Simulation summary

YSeF (yttrium selenide fluoride) (No. 186) by GGA-PBEsol -> bulk modulus B 75 GPa
YVO₄ (yttrium vanadate) (No. 141), (001) in-plane biaxial strain of -3% by r²SCAN -> ε⊥ (normal to the (001) plane) 1.924 %
Al₅NP₄ (No. 44) by PET-MAD-S 1.6 (machine-learned potential) -> ΔHf -0.77 eV/atom
Y₂Au₂Ga (No. 65) by GGA-PBEsol -> min. optical phonon freq. at Γ (imag. as negative) 64.23 cm-1
Ti3SeS5 (R3) by rVV10 -> ΔHf -1.38 eV/atom
Zn5STe4 (R3m), +1.12% shear strain between [11-20] and [0001] by PET-MAD-S 1.6 (machine-learned potential) -> min. optical phonon freq. at Γ (imag. as negative) 32.54 cm-1
Al₂In₂N₂PAs (No. 25), +2% (100) biaxial strain, out-of-plane dimension fixed by DFT-LDA -> mean density of states in a window of roughly ±0.2 eV centred on EF 0.168 states/eV per atom
Hf₃Ru (No. 71) by HSE -> volume per atom 19.6 Å3/atom
CsK₂BiF₆ (No. 146) by PET-MAD-S 1.6 (machine-learned potential) -> C44 7.10 GPa, Voigt-Reuss-Hill Poisson ratio ν_VRH 0.362, isotropic aggregate VP 3.001 km s⁻¹, polycrystalline transverse sound velocity 1.395 km s⁻¹, θD from the mean sound velocity 167.4 K
Hf₃RuN₄ (No. 65), lattice parameters set to Hf₃TiN₄ values by r²SCAN -> calculated bandgap 0.00 eV
LaMnBiO₆ (No. 149) by PET-OMat-S (machine-learned potential) (remark: not the ground state) -> C44 50.17 GPa, Voigt-Reuss-Hill Poisson ratio ν_VRH 0.328, isotropic aggregate VP 5.380 km s⁻¹, polycrystalline transverse sound velocity 2.722 km s⁻¹, θD from the mean sound velocity 373.8 K
Sc₃Co₆AlIn₂ (No. 12) by BEEF-vdW -> volume per atom 14.6 Å3/atom